With GGA-PBE, we obtain for Ga₂WB₂ (space group Imm2) ((100) biaxial strain, ε∥ = -2.4%, ε⊥ = 0) (remark: doubtful) a DOS within ~0.2 eV of EF of 0.051 states/eV per atom and a strain energy per atom of 20.06 meV/atom. With GGA-PBEsol, we obtain for simple cubic antimony a DOS within ~0.2 eV of EF of 0.499 states/eV per atom and a mean Fermi velocity ⟨vF⟩ of 15.81 10⁵ m/s. Calculations on HfZrCN (space group R3m) with GGA-PBE yield a DOS within ~0.2 eV of EF of 0.246 states/eV per atom and a mean Fermi velocity ⟨vF⟩ of 8.319 10⁵ m/s. Calculations on PbGe₃ (space group P6₃mc) (lattice parameters set to SnGe₃ values) with RPBE yield a DOS within ~0.2 eV of EF of 0.131 states/eV per atom. With r2SCAN meta-GGA, we obtain for Ta2NbWC4 (space group R3m) (+1.5% shear strain between [1-100] and [11-20]) a DOS within ~0.2 eV of EF of 0.332 states/eV per atom. With GGA-PBEsol, we obtain for Al₂NiRu (space group P4/mmm) (biaxially strained by +1.6% in the (001) plane) a DOS within ~0.2 eV of EF of 0.347 states/eV per atom, a mean Fermi velocity ⟨vF⟩ of 5.309 10⁵ m/s, a strain energy per atom of 6.628 meV/atom and an average of the two in-plane principal stresses (tension taken as positive) of 5.242 GPa. With GGA-PBE, we obtain for CuCoFe₂ (space group P2/m) (biaxially strained by +1.2% in the (001) plane) a DOS within ~0.2 eV of EF of 0.885 states/eV per atom, a mean Fermi velocity ⟨vF⟩ of 2.947 10⁵ m/s, an electron spin polarization in an energy window around EF of -58.40 %, a maximum local spin moment of 2.577 μB, a strain energy per atom of 3.319 meV/atom and an average of the two in-plane principal stresses (tension taken as positive) of 3.765 GPa. With GGA-PBEsol, we obtain for PbTi2NbO6 (space group P4/mmm) a DOS within ~0.2 eV of EF of 0.744 states/eV per atom. With DFT-LDA, we obtain for Ti₂Zr₂Si₃Ge (space group Pm) (biaxially strained by -1.2% in the (100) plane) a DOS within ~0.2 eV of EF of 0.321 states/eV per atom, a strain energy per atom of 4.120 meV/atom and an average of the two in-plane principal stresses (tension taken as positive) of -3.534 GPa. With GGA-PBEsol, we obtain for CuGaF4 (space group Cmmm) (remark: doubtful) a DOS within ~0.2 eV of EF of 0.246 states/eV per atom. Calculations on Sr₂AsVO₆ (space group P4/mmm) (lattice parameters set to Sr₂SbVO₆ values) with GGA-PBEsol yield a DOS within ~0.2 eV of EF of 0.338 states/eV per atom, an electron spin polarization in an energy window around EF of 64.30 % and a maximum local spin moment of 0.551 μB. With r²SCAN+D3(BJ), we obtain for CuLi₂As (space group Fm-3m) a DOS within ~0.2 eV of EF of 0.271 states/eV per atom and a mean Fermi velocity ⟨vF⟩ of 5.575 10⁵ m/s. With GGA-PBE, we obtain for AlW₂N₃ (space group Immm) (at a pressure of 4 GPa) a DOS within ~0.2 eV of EF of 0.255 states/eV per atom. Calculations on ZrSi3C2Ge2 (space group R3m) (at 10 GPa) with GGA-PBEsol (remark: doubtful) yield a DOS within ~0.2 eV of EF of 0.353 states/eV per atom. With GGA-PBEsol, we obtain for Ni₃Pd₃CoMn (space group P-4m2) a DOS within ~0.2 eV of EF of 1.092 states/eV per atom, an electron spin polarization in an energy window around EF of -68.65 % and a maximum local spin moment of 3.681 μB. Calculations on BiTe₃ (space group R3m) with PBE+D3(BJ) yield a DOS within ~0.2 eV of EF of 0.645 states/eV per atom and a mean Fermi velocity ⟨vF⟩ of 7.605 10⁵ m/s.